Calculated properties

[DFT (r2SCAN)] B4H4S6 (P1): E_form = -0.34 eV per atom
[DFT (PBE)] PtSiTm (Pnma): E_form = -1.21 eV per atom
[DFT (PBE)] B6ScV2 (P6/mmm): E_form = -0.81 eV per atom
[DFT (r2SCAN)] Al4Na3Si2 (Imm2), no spin: E_form = 0.01 eV per atom
[DFT (PBE)] vacancy-ordered double perovskite Cl6Cs2Zr: E_form = -2.06 eV per atom; vs experiment: formation enthalpy -1992 kJ/mol (298 K)
[r2SCAN+rVV10] AgCsTe (I4/mmm): E_form = -0.61 eV per atom
[DFT (r2SCAN)] BO4P (P2/c): E_form = -2.44 eV per atom
[DFT (r2SCAN)] wolframite-type MoNiO4 (P2/c): E_form = -1.84 eV per atom; vs experiment: MoNiO4 (C2/m): formation enthalpy -251.3 kcal/mol (298 K)
[DFT (r2SCAN)] K7Ni4S2Cl6 (Cmmm): E_form = -1.57 eV per atom
[DFT (r2SCAN)] Li3NbO4 (Pmn2_1): E_form = -2.61 eV per atom
[DFT (r2SCAN)] Mn2O4Si (Pnma): E_form = -2.42 eV per atom; vs experiment: formation enthalpy -1730.5 kJ/mol, or -2.5622 eV/atom (298 K)
[DFT (r2SCAN)] LiO6V3 (R-3): E_form = -2.61 eV per atom